DFT results

tetragonal MgTiZn (#129) by GGA-PBEsol => single-crystal elastic constant C33 107.9 GPa, single-crystal elastic constant C44 60.74 GPa, Poisson's ratio from the Hill-averaged bulk and shear moduli 0.237, longitudinal wave speed cL in a polycrystal 5.397 km/s, transverse acoustic velocity vT in polycrystalline form 3.167 km/s, ΘD (elastic) 404.7 K
TaW4N5 (Cm) by r2SCAN meta-GGA => density of electronic states g(E) within roughly 0.4 eV on either side of the Fermi level 0.447 states/eV per atom
orthorhombic Mn2Pt5Zn (#55) by GGA-PBEsol => longitudinal wave speed cL in a polycrystal 4.545 km/s, transverse acoustic velocity vT in polycrystalline form 2.322 km/s, ΘD (elastic) 318.8 K
monoclinic AsBrS (#11), Si-on-As substitution, substituted fraction x = 1/8 by r2SCAN+D3(BJ) => calculated widest DOS gap near the Fermi level EF 0.739 eV, calculated HOMO-LUMO gap 0.723 eV [observed: undoped AsBrS (phase not stated): band gap = 2.5 eV (thermal gap from conductivity, conductivity versus temperature)]
orthorhombic AsCuPSr2 (#36) by HSE06 hybrid DFT => density of electronic states g(E) within roughly 0.4 eV on either side of the Fermi level 0.327 states/eV per atom
tetragonal GaSiV4 (#123) by BLYP => density of electronic states g(E) within roughly 0.4 eV on either side of the Fermi level 0.817 states/eV per atom
Mo3ReS6Se2 (Pmm2) by r2SCAN+D3(BJ) => lattice constant a 3.214 angstrom, cell parameter along the b axis 12.46 angstrom, c 5.563 angstrom
hexagonal In9Ir2Sr (#191), neutral missing In atom (10-fold site), 36-atom simulation cell, with respect to the elemental phases by N12 (remark: doubtful: it includes the strain energy of another functional's geometry) => defect formation enthalpy ΔHf 1.22 eV
Ca2MgCu3As4 (P-4m2), Ni substituting for Cu (4-fold site), 1 in 12 by GGA-PBEsol => density of electronic states g(E) within roughly 0.4 eV on either side of the Fermi level 0.201 states/eV per atom
tetragonal N4Sc4Zr (#87) by GGA-PBEsol => density of electronic states g(E) within roughly 0.4 eV on either side of the Fermi level 0.345 states/eV per atom
Zn3Al3As2PS3 (Cm) by GGA-PBEsol => orientationally averaged effective hole mass (harmonic average) 0.300 m₀, GH 37.95 GPa, isotropic Young's modulus in the Voigt–Reuss–Hill (VRH) scheme 97.50 GPa, Γ-point frequency of the computational cell's topmost phonon branch 445.5 cm^-1, ZnAlAsS–ZnAlPS mixing energy (R3m endmembers as reference) 0.167 meV/atom, Poisson's ratio from the Hill-averaged bulk and shear moduli 0.284
tetragonal Cs4HITe (#107) by GGA-PBEsol => electron band mass 0.37 m₀
trigonal Ba3O9ScTa2 (#164), neutral missing Ta atom, 30 atoms per supercell by HSE06 hybrid DFT => density of electronic states g(E) within roughly 0.4 eV on either side of the Fermi level 0.382 states/eV per atom
NbRu3Ge2 (P4/mmm), (101) surface, 8.6 Å film by r2SCAN meta-GGA => surface energy per unit area 2.02 J m-2
rhombohedral Hf2NZn(11-20) (#166), 9.6 Å thick film by r2SCAN meta-GGA => density of electronic states g(E) within roughly 0.2 eV on either side of the Fermi level 0.453 states/eV per atom
tetragonal CsCu4Se3 (#123) by DFT-LDA => density of electronic states g(E) within roughly 0.4 eV on either side of the Fermi level 0.489 states/eV per atom
beta1-trinickel silicide, Ti-on-Si substitution, substituted fraction x = 1/8 by GGA-PBEsol => density of electronic states g(E) within roughly 0.4 eV on either side of the Fermi level 0.629 states/eV per atom
monoclinic Cu5Ni6Ta (#10) by r2SCAN meta-GGA => density of electronic states g(E) within roughly 0.4 eV on either side of the Fermi level 0.607 states/eV per atom
tetragonal BiCLa2Mg (#123), neutral missing Mg atom, 40-atom simulation cell, with respect to the elemental phases by MACE-MPA-0 (machine-learned potential) => defect formation enthalpy ΔHf 1.07 eV
Rb2PtH6 (Fm-3m) by r2SCAN-L (remark: doubtful: it includes the strain energy of another functional's geometry) => formation energy per atom -0.45 eV atom⁻¹
Ta3Ir3RuAl (I4/mmm) by TM => atomic volume 15.1 Å³ per atom
MnSn2O2Cl2 (C2/m), sheet, 2 layers by HSE06 hybrid DFT (remark: not the ground state) => net magnetization 0.71 Bohr magnetons per atom
orthorhombic AuGaSnZr (#47), Al-on-Ga substitution, substituted fraction x = 1/8 by r2SCAN+D3(BJ) => substitutional energy -0.08 eV
trigonal IrSc3Te2Y3 (#157), neutral interstitial N, 27-atom simulation cell, with respect to the elemental phases by GGA-PBEsol => defect formation enthalpy ΔHf -2.61 eV
La3RhAu (Cmcm) by r2SCAN+SOC (remark: doubtful: it includes the strain energy of another functional's geometry) => formation energy per atom -0.72 eV atom⁻¹
orthorhombic In6La5Sr (#71) by HSE06 hybrid DFT => calculated bandgap energy 0.00 eV
trigonal Sb4Te7Y (#164), Nb-on-Sb substitution (6-fold site), substituted fraction x = 1/12 by vdW-DF3-opt2 (remark: doubtful) => substitutional energy 0.52 eV
tetragonal CaPt5Y4 (#123) by PET-OMAD-S (machine-learned potential) => single-crystal elastic constant C44 39.13 GPa, Poisson's ratio from the Hill-averaged bulk and shear moduli 0.330, longitudinal wave speed cL in a polycrystal 3.674 km/s, transverse acoustic velocity vT in polycrystalline form 1.853 km/s, ΘD (elastic) 225.7 K
hexagonal Ni3Ru5(11-20) (#187), 5.3 Å thick film by GGA-PBEsol => surface energy per unit area 3.28 J m-2
orthorhombic MoRu2Si3Zr3(010) (#38), 11.8 Å thick film by MACE-MPA-0 (machine-learned potential) => surface energy per unit area 2.32 J m-2
monoclinic Ba2Ge6SeTe7 (#8) by PET-OMat-S (machine-learned potential) => bulk modulus 21 GPa
tetragonal CaPd2Zn2 (#127), In-on-Pd substitution, substituted fraction x = 1/12 by vdW-DF-cx => density of electronic states g(E) within roughly 0.4 eV on either side of the Fermi level 0.361 states/eV per atom